DFT results

## orthorhombic HfO2 (hafnia) in Pca2_1, orthorhombic, carbon substitutional on oxygen, charge +1, at a 4-fold site of O, C1 symmetry
r²SCAN results
bond length C-O (at the defect): 1.458 Å
net spin moment: 1 μB